First-principles data

formula, space group, theory, a [Å], b [Å], c-axis length [Å], ρ_calc [g/cm³], average nearest-neighbor distance ⟨dNN⟩ [Å], lattice parameter β (conventional cell) [deg]
Y3Ir2Ga2Sb2, C2/m, PBEsol, 10.58, 4.482, 8.909, 9.361, 2.676, 119.7